DFT results

formula  symmetry  method  total magnetic moment per atom [μ_B/atom]
La5Sn3Se  P63/mcm, #193  r2SCAN+rVV10  0.11